HSE run on Ca₃GeO [Imma], +2% uniaxial strain along [100] finished: longest distance from Ca to its first shell of neighbours = 2.386 Å, mean transverse strain = -0.316 %
PBEsol+U run on MgLu₂S₃ [P-3m1] finished: density of states within about 0.2 eV of the Fermi level = 0.252 states/eV per atom
MGGAC run on MnAu₆Ag₂ [C2/m], +1.2% biaxial strain in the (100) plane finished: density of states within about 0.2 eV of the Fermi level = 0.277 states/eV per atom, spin polarisation near the Fermi level = 1.31 %, largest spin moment on one atom = 4.304 μB
GGA-PBEsol run on ordered Ca₃Mo₀.₅W₁.₅O₉ [R3] (remark: doubtful) finished: hole mass (harmonic mean over directions) = 6.593 m_e
revTPSS run on TaPd₆Al [P4/mmm], +1% uniaxial strain along [001] finished: density of states within about 0.2 eV of the Fermi level = 0.130 states/eV per atom
GGA-PBEsol run on FeWP₂ [P6₃/mmc] (remark: doubtful: the average over energy may be far from the value at the Fermi level itself, and can even change the other way) finished: density of states within about 0.4 eV of the Fermi level = 0.701 states/eV per atom
r²SCAN run on FeZnPb₂O₆ [R3] finished: volume = 13 Å³/atom
GGA-PBEsol run on MgCdS2 [P3m1], on the lattice of MgZnS2 finished: electron effective mass = 0.21 m_e